Computed values

compound; system; theory; remark; result
amorphous In-Ga mixed oxide with a molar In-to-Ga ratio of 2:1; In atom (bonded to 6 O at 2.09 to 2.28 Å), defect-free quenched configuration #3; HSE06 on r2SCAN geometries; "such values missed their lab check, which had only other elements; a learned potential made the glass"; C_Q(¹¹⁵In) 136 MHz
amorphous In-Zn mixed oxide with a molar In-to-Zn ratio of 2:1; "In atom (bonded to 5 O; 3.59 Å from the defect) at an O vacancy (charge +2; the missing O was bonded to 3 In and 1 Zn; nearest metals In at 2.3 Å, In at 2.5 Å, In at 2.6 Å, In at 2.8 Å and Zn at 2.9 Å)"; HSE06 on r2SCAN geometries; "such values missed their lab check, which had only other elements; a learned potential made the glass; includes a lasting rearrangement of the glass; the sign means little, as η is near 1"; C_Q(¹¹⁵In) 172 MHz
amorphous InGaZnO4 (cooled at 3 K/ps); "In atom (bonded to 5 O; to 6 O without the defect; 1.93 Å from the defect) at an O vacancy (charge 0; the missing O was bonded to 1 In, 1 Ga and 1 Zn; nearest metals Ga at 1.6 Å, Zn at 1.6 Å, In at 1.9 Å, Ga at 3.5 Å and Ga at 3.6 Å)"; r2SCAN; "such values missed their lab check, which had only other elements; a learned potential made the glass"; "C_Q(¹¹⁵In) -94 MHz; quadrupolar asymmetry parameter η_Q 0.39"
amorphous In-Ga-Zn oxide (In:Ga:Zn = 1:3:6); "In atom (with a share of the trapped electrons; neighbours O at 2.18, 2.18, 2.28 and 2.34 Å; nearest metal In at 3.16 Å; 2.04 Å from the defect) at an O vacancy (charge 0; the missing O was bonded to 3 In and 1 Zn; nearest metals In at 2.0 Å, Zn at 2.4 Å, In at 2.5 Å, In at 2.5 Å and In at 3.0 Å)"; r2SCAN; "such values missed their lab check, which had only other elements; a learned potential made the glass; it may ionize in a larger cell; the sign means little, as η is near 1"; "C_Q(¹¹⁵In) 182 MHz; quadrupolar asymmetry parameter η_Q 0.93"
amorphous mixed oxide of indium, gallium and zinc in the atomic proportions 2:3:1; "In atom (bonded to 5 O and 1 H; to 6 O without the defect; 2.17 Å from the defect) at interstitial H (charge -1; as H on metal; nearest metals Zn at 1.7 Å, Ga at 2.0 Å, In at 2.2 Å, In at 2.3 Å and Zn at 2.9 Å)"; r2SCAN; "such values missed their lab check, which had only other elements; a learned potential made the glass; usually not the lowest form at this charge"; "C_Q(¹¹⁵In) -276 MHz; quadrupolar asymmetry parameter η_Q 0.75"
amorphous In-Zn oxide (In:Zn = 1:1); "In atom (bonded to 6 O; 3.72 Å from the defect) at an O vacancy (charge 0; the missing O was bonded to 2 In and 2 Zn; nearest metals In at 1.7 Å, In at 2.0 Å, Zn at 2.1 Å, Zn at 2.5 Å and In at 3.6 Å)"; r2SCAN; "such values missed their lab check, which had only other elements; a learned potential made the glass"; "C_Q(¹¹⁵In) 162 MHz; quadrupolar asymmetry parameter η_Q 0.58"
amorphous In-Zn mixed oxide with a molar In-to-Zn ratio of 1:2; "In atom (bonded to 6 O; 2.99 Å from the defect) at interstitial H (charge +1; as a hydroxyl; nearest metals Zn at 2.3 Å, In at 2.7 Å, Zn at 2.8 Å, In at 2.9 Å and Zn at 3.0 Å)"; LAK on r2SCAN geometries; "such values missed their lab check, which had only other elements; a learned potential made the glass; includes a lasting rearrangement of the glass"; C_Q(¹¹⁵In) -286 MHz
amorphous In-Zn mixed oxide with a molar In-to-Zn ratio of 5:1; "In atom (bonded to 6 O; 3.97 Å from the defect) at interstitial H (charge -1; as H on metal; nearest metals In at 1.8 Å, In at 2.3 Å, In at 2.5 Å, In at 3.1 Å and In at 3.1 Å)"; LAK on r2SCAN geometries; "such values missed their lab check, which had only other elements; a learned potential made the glass; usually not the lowest form at this charge; includes a lasting rearrangement of the glass"; C_Q(¹¹⁵In) 309 MHz
amorphous mixed oxide of indium, gallium and zinc in the atomic proportions 3:1:1; In atom (bonded to 6 O at 2.04 to 2.33 Å), defect-free quenched configuration #5; HSE06 on r2SCAN geometries; "such values missed their lab check, which had only other elements; a learned potential made the glass"; C_Q(¹¹⁵In) 198 MHz
amorphous In2O3; "In atom (bonded to 5 O; 2.66 Å from the defect) at an O vacancy (charge +2; the missing O was bonded to 4 In; nearest metals In at 2.5 Å, In at 2.5 Å, In at 2.5 Å, In at 2.7 Å and In at 3.5 Å)"; HSE06 on r2SCAN geometries; "such values missed their lab check, which had only other elements; a learned potential made the glass; the sign means little, as η is near 1"; C_Q(¹¹⁵In) -283 MHz
amorphous In-Ga mixed oxide with a molar In-to-Ga ratio of 1:2; "In atom (bonded to 5 O; 3.67 Å from the defect) at an O vacancy (charge +2; the missing O was bonded to 1 In and 2 Ga; nearest metals Ga at 2.1 Å, Ga at 2.2 Å, In at 2.9 Å, In at 3.3 Å and Ga at 3.4 Å)"; HSE06 on r2SCAN geometries; "such values missed their lab check, which had only other elements; a learned potential made the glass"; C_Q(¹¹⁵In) 328 MHz
amorphous mixed oxide of indium, gallium and zinc in the atomic proportions 3:1:2; "In atom (bonded to 5 O; 3.86 Å from the defect) at an O vacancy with one H 2.0 Å away (charge -1; as H on metal; the missing O was bonded to 3 In; the metals nearest to the vacant site are In at 1.7 Å, In at 1.7 Å, In at 2.2 Å, Ga at 3.6 Å and Ga at 3.6 Å)"; r2SCAN; "such values missed their lab check, which had only other elements; a learned potential made the glass; metals trap two of the electrons, and in HSE06 such forms are almost never as stable as charge +1"; "C_Q(¹¹⁵In) 240 MHz; quadrupolar asymmetry parameter η_Q 0.87"